ωB97M-V//ωB97X-D3(BJ) run on the gas-phase protolysis CrO2Cl2 + CH3OH → CrO2(CH3O)Cl + HCl (remark: this method missed its lab check on activation energies) finished: enthalpic barrier at 298 K from infinitely separated reactants along the singlet reaction path = 58.3 kJ mol⁻¹
ωB97M-V//ωB97X-D3(BJ) run on ligand redistribution SiH3OCH3(g) + AlH3(g) → SiH4(g) + AlH2(CH3O)(g) (remark: not checked against measurements) finished: enthalpic barrier at 298 K from infinitely separated reactants along the singlet reaction path = -45.1 kJ mol⁻¹
PW6B95-D3(BJ)//ωB97X-D3(BJ) run on gas-phase abstraction Cu(P(CH3)3)(acac) + Cl → Cu(P(CH2)(CH3)2)(acac) + HCl, acac: acetylacetonate (remark: the same calculation in ωB97M-V missed its lab check on activation energies; the saddle lies below the separated products) finished: ΔH‡ (298 K, doublet path, vs. separated reactants) = -54.4 kJ mol⁻¹
PBE0-D3(BJ)//ωB97X-D3(BJ) run on Pt(NH2)F5 + NH3 → Pt(NH2)2F4 + HF (gas-phase protonolysis) (remark: the same calculation in ωB97M-V missed its lab check on activation energies; strong spin-orbit coupling is left out) finished: ΔH‡(298 K) relative to separated reactants on the triplet surface = 8.4 kJ mol⁻¹
PBE0-D3(BJ)//ωB97X-D3(BJ) run on reaction RuOF4(g) + SiHCl3(g) → RuO(SiCl3)F3(g) + HF(g) (remark: not checked against measurements) finished: enthalpic barrier at 298 K from infinitely separated reactants along the singlet reaction path = 126.2 kJ mol⁻¹
r2SCAN-D4//ωB97X-D3(BJ) run on V(N(CH3)2)4(g) + H(g) → V(CH3NCH2)(N(CH3)2)3(g) + H2(g) (remark: the same calculation in ωB97M-V missed its lab check on activation energies) finished: ΔH‡(298 K) relative to separated reactants on the triplet surface = -24.2 kJ mol⁻¹
PBE0-D3(BJ)//ωB97X-D3(BJ) run on ligand redistribution MoH(O)2I(g) + SiH4(g) → MoH2(O)2(g) + SiH3I(g) (remark: not checked against measurements; the saddle lies below the separated products) finished: enthalpic barrier at 298 K from infinitely separated reactants along the singlet reaction path = 66.3 kJ mol⁻¹
PBE0-D3(BJ)//ωB97X-D3(BJ) run on ligand redistribution MoHCl3(g) + SiH4(g) → MoH2Cl2(g) + SiH3Cl(g) (remark: not checked against measurements) finished: ΔH‡(298 K) relative to separated reactants on the triplet surface = 77.3 kJ mol⁻¹
PW6B95-D3(BJ)//ωB97X-D3(BJ) run on gas-phase protolysis Ir(acac)(CO)2 + (CH3)2NNH2 → Ir(CH3N(CH3)NH)(CO)2 + Hacac, Hacac: acetylacetone (enol), acac: acetylacetonate (remark: the same calculation in ωB97M-V missed its lab check on activation energies; the saddle lies below the separated products) finished: enthalpic barrier at 298 K from infinitely separated reactants along the singlet reaction path = 61.7 kJ mol⁻¹
PW6B95-D3(BJ)//ωB97X-D3(BJ) run on ligand redistribution TaHCl4(g) + SiH4(g) → TaH2Cl3(g) + SiH3Cl(g) (remark: not checked against measurements) finished: enthalpic barrier at 298 K from infinitely separated reactants along the singlet reaction path = 81.7 kJ mol⁻¹
ωB97M-V//ωB97X-D3(BJ) run on gas-phase oxidative addition Mo(CH2CHCH2)Cp(CO) + CH4 → MoH(CH2CHCH2)(CH3)Cp(CO) (remark: this method missed its lab check on activation energies) finished: enthalpic barrier at 298 K from infinitely separated reactants along the singlet reaction path = 41.8 kJ mol⁻¹
ωB97M-V//ωB97X-D3(BJ) run on gas-phase protolysis Ni(CH2CHCH2)Cp + CH3CH(CH3)OH → Ni(CH3CH(CH3)O)Cp + CH3CHCH2 (remark: this method missed its lab check on activation energies; spin-contaminated) finished: enthalpic barrier at 298 K from infinitely separated reactants along the singlet reaction path = 68.8 kJ mol⁻¹
PBE0-D3(BJ)//ωB97X-D3(BJ) run on the gas-phase reaction MoH2Cp2 + cyclo[NHSiH2NHSiH2] → MoH(cyclo[NSiH2NHSiH2])Cp2 + H2, second reactant: a molecular model of a silazane ring of two Si; surface modeled: silicon nitride (remark: not checked against measurements; a structure keeps a stray imaginary mode) finished: enthalpic barrier at 298 K from infinitely separated reactants along the singlet reaction path = 220.3 kJ mol⁻¹
r2SCAN-D4//ωB97X-D3(BJ) run on MoOCl3 + N2H4 → MoO(NH2NH)Cl2 + HCl (gas-phase protonolysis) (remark: the same calculation in ωB97M-V missed its lab check on activation energies; the saddle lies below the separated products) finished: ΔH‡ (298 K, doublet path, vs. separated reactants) = -40.0 kJ mol⁻¹
r2SCAN-D4//ωB97X-D3(BJ) run on O-atom transfer MoBr4(g) + N2O(g) → MoOBr4(g) + N2(g) (remark: the same calculation in ωB97M-V missed its lab check on activation energies; spin-contaminated; a far lower saddle may exist) finished: enthalpic barrier at 298 K from infinitely separated reactants along the singlet reaction path = 100.0 kJ mol⁻¹
CCSD(T)//ωB97X-D3(BJ) run on ligand redistribution BH2Br(g) + SiH4(g) → BH3(g) + SiH3Br(g) (remark: not checked against measurements; its basis overbinds saddles with such heavy atoms, so the barrier is probably too low) finished: enthalpic barrier at 298 K from infinitely separated reactants along the singlet reaction path = 56.5 kJ mol⁻¹
r2SCAN-D4//ωB97X-D3(BJ) run on gas-phase oxidative addition of CH3CH2I to Ir(CH2CHCH2)(CO)2 to form Ir(CH2CHCH2)(C2H5)I(CO)2 (remark: the same calculation in ωB97M-V missed its lab check on activation energies; backside and radical paths weren't searched) finished: enthalpic barrier at 298 K from infinitely separated reactants along the singlet reaction path = 122.9 kJ mol⁻¹
PW6B95-D3(BJ)//ωB97X-D3(BJ) run on gas-phase ligand exchange Pt(CH3)3Cp + GeH4 → PtH(CH3)2Cp + GeH3CH3 (remark: not checked against measurements; part of the path wasn't followed, so the barrier may be higher) finished: enthalpic barrier at 298 K from infinitely separated reactants along the singlet reaction path = 148.8 kJ mol⁻¹
ωB97M-V//ωB97X-D3(BJ) run on gas-phase abstraction reaction Al(CH3CH(CH3)O)(CH3)2 + H → Al(CH3C(CH3)O)(CH3)2 + H2 (remark: this method missed its lab check on activation energies) finished: ΔH‡ (298 K, doublet path, vs. separated reactants) = 17.9 kJ mol⁻¹
ωB97M-V//ωB97X-D3(BJ) run on ligand redistribution MoOCl4(g) + GeH4(g) → MoH(O)Cl3(g) + GeH3Cl(g) (remark: not checked against measurements) finished: enthalpic barrier at 298 K from infinitely separated reactants along the singlet reaction path = 85.1 kJ mol⁻¹
PW6B95-D3(BJ)//ωB97X-D3(BJ) run on gas-phase oxidative addition of CH3CH2I to NiCl2 to form Ni(C2H5)Cl2I (remark: the same calculation in ωB97M-V missed its lab check on activation energies; backside and radical paths weren't searched) finished: ΔH‡(298 K) relative to separated reactants on the triplet surface = 87.5 kJ mol⁻¹
PBE0-D3(BJ)//ωB97X-D3(BJ) run on the gas-phase ligand exchange SnH3(CH3) + BH3 → SnH4 + BH2CH3 (remark: not checked against measurements) finished: enthalpic barrier at 298 K from infinitely separated reactants along the singlet reaction path = 22.4 kJ mol⁻¹
ωB97M-V//ωB97X-D3(BJ) run on ligand redistribution Nb(CH3)3Cl2(g) + Zn(C2H5)2(g) → Nb(C2H5)(CH3)2Cl2(g) + Zn(C2H5)(CH3)(g) (remark: not checked against measurements; a lower saddle may exist) finished: enthalpic barrier at 298 K from infinitely separated reactants along the singlet reaction path = 16.2 kJ mol⁻¹
ωB97M-V//ωB97X-D3(BJ) run on Cu(acac) + SiH2Cl2 → CuH(SiHCl2)(acac) (oxidative addition, gas phase), acac: acetylacetonate (remark: this method missed its lab check on activation energies; a lower saddle may exist) finished: ΔH‡(298 K) relative to separated reactants on the triplet surface = 224.6 kJ mol⁻¹